Simulation summary

| compound | functional | activation barrier from the separately adsorbed reactants [eV] |
|---|---|---|
| elementary step *Al(CH$_3$) + *H → *Al + *CH$_4$ over Co(0001) | RPBE//rev-vdW-DF2 | 2.06 |
| H$_2$O* + F* -> HF* + OH* on Mo (321) | RPBE//rev-vdW-DF2 | 0.64 |